| formula | symmetry | case | functional | remark | result |
|---|---|---|---|---|---|
| CuAgAl10 | C2/m | - | rev-vdW-DF2 | doubtful: it includes the strain energy of another functional's geometry | excess enthalpy over a mechanical mixture of P-3m1 AgAl5 and P-3m1 CuAl5 7.880 meV atom⁻¹ |
| CaAgI5Br | P1, No. 1 | lattice fixed to that of SrAgI5Br | MS-PBEl | doubtful: the average over energy may be far from the value at the Fermi level itself, and can even change the other way | D(E) averaged from about 0.2 eV below to about 0.2 eV above EF 0.594 states/eV per atom |